[r²SCAN+rVV10] SnSi₅ [P2₁/m, #11], +2% equibiaxial strain in (001), other strain components zero: direction-averaged hole mass m_h (harmonic mean) = 0.233 mₑ, strain-induced change in total energy = 11.56 meV atom⁻¹, average of the two in-plane principal stresses (tension taken as positive) = 3.962 GPa
[LAK] SrPbO3 [I4/mcm] (remark: doubtful): direction-averaged hole mass m_h (harmonic mean) = 0.649 mₑ